First-principles data

Formula; Symmetry; Theory; Result; experiment
B2 CoAl; -; EAM (force field); "Hill-averaged shear modulus G_H 30.30 GPa; polycrystalline Young's modulus (Hill) 84.42 GPa; single-crystal elastic constant C11 140.5 GPa; single-crystal elastic constant C12 126.8 GPa; single-crystal elastic constant C44 71.39 GPa; Poisson's ratio (Voigt–Reuss–Hill average) 0.393"; Young's modulus 294 GPa (B2)
hcp Fe; P6₃/mmc; MEAM (force field); "Hill-averaged shear modulus G_H 46.78 GPa; polycrystalline Young's modulus (Hill) 128.8 GPa; single-crystal elastic constant C11 234.7 GPa; single-crystal elastic constant C12 157.9 GPa; single-crystal elastic constant C13 124.5 GPa; single-crystal elastic constant C33 281.7 GPa"; Fe (Im-3m): shear modulus 82 GPa (polycrystal, electrolytic), Young's modulus 211.4 GPa (293 K, soft)